Calculated properties

With DFT-r2SCAN, we obtain for orthorhombic HfSi₂ [Cmcm] (C49 (axes c < a < b), relaxed uniaxial tension in the [100] direction) (remark: past the first instability in r2SCAN) a length of the most stretched Si–Si bond at 25% tensile strain of 2.870 Å.